Simulation summary

Compound & Symmetry & System & Theory & V/N [A^3/atom] \\
\hline
Sn$_{2}$Ge$_{2}$SSe$_{3}$ & Pm & at a pressure of 1.5 GPa & LDA & 22 \\